Simulation summary

AlH2Cp adsorbed on Al/Cu-terminated θ-CuAl2(101) by rev-vdW-DF2 -> shortest interfacial Al–Cu bond, adsorbate Al to surface Cu 2.37 Å, shortest Al_ads–Al_surf distance 2.79 Å, shortest interfacial C–Al bond, adsorbate C to surface Al 2.42 Å, shortest interfacial H–Al bond, adsorbate H to surface Al 1.77 Å, longest Al-C bond length in the adsorbate 2.55 Å, max. C-C bond length (adsorbate) 1.44 Å